Calculated properties

compound & space group & system & functional & remark & calculated energy gap [eV] \\
\hline
Ta$_{3}$Ti$_{3}$Ir$_{2}$ & R32 & with the lattice vectors of Zr$_{3}$Ti$_{3}$Ir$_{2}$ & r2SCAN meta-GGA & - & 0.00 \\
Cs2MoBr5I & I4mm & -2.25% biaxial strain in the (001) plane, other dimensions held & HSE06 hybrid DFT & doubtful: the run may have ended in a false, metastable or unconverged electronic or spin state & 0.00 \\
La$_{2}$Sc$_{4}$As$_{2}$S & Cm & - & HSE12s & - & 0.00 \\
WAlO$_{4}$ & C2/m & biaxially strained by +2.4% in the (001) plane & HSE06 hybrid DFT & - & 2.28 \\